MACE-MPA-0 (machine-learned potential) run on Ti2NbSb (P4/mmm) finished: bulk modulus = 137 GPa
PET-MAD-S 1.6 (machine-learned potential) run on Ir3InAl2 (P4/mmm) finished: bulk modulus = 195 GPa
SevenNet-l3i5 (machine-learned potential) run on Zn4Se2STe (I-42m) finished: bulk modulus = 58 GPa
DFT (r2SCAN) run on FrAgSnCl2F4 (C2) finished: bulk modulus = 17 GPa
MACE-MPA-0+D3(BJ) (machine-learned potential) run on SbSeO (C2) (remark: doubtful: it relaxed to a cell whose proportions differ from the given one's by over 8%) finished: bulk modulus = 32 GPa
DFT (PBEsol) run on Rh4Ni (R-3m) finished: bulk modulus = 279 GPa
SevenNet-0 (machine-learned potential) run on Na2SeS (P6_3mc) finished: bulk modulus = 21 GPa
SevenNet-0 (machine-learned potential) run on B2 ScAl finished: bulk modulus = 87 GPa
DFT (r2SCAN) run on Fr3CsCuBr3 (Amm2) finished: bulk modulus = 10 GPa
SevenNet-0 (machine-learned potential) run on YSc2Pd3 intermetallic (P4/mmm) finished: bulk modulus = 103 GPa
DFT (r2SCAN) run on AlIn3N4 (aluminum indium nitride) (Pm-3m) finished: bulk modulus = 201 GPa
MACE-MPA-0 (machine-learned potential) run on IrCu3 (R-3m) finished: bulk modulus = 172 GPa
DFT (PBEsol) run on Mn3SnC (Cmcm) finished: bulk modulus = 162 GPa
PET-OMAD-S+D3(BJ) (machine-learned potential) run on SbH4I (P4/nmm) finished: bulk modulus = 20 GPa
SevenNet-0+D3(BJ) (machine-learned potential) run on BaSr3N2FBr (P2/m) finished: bulk modulus = 49 GPa
DFT (r2SCAN) run on Cs2AlF5 (P4/mmm) finished: bulk modulus = 29 GPa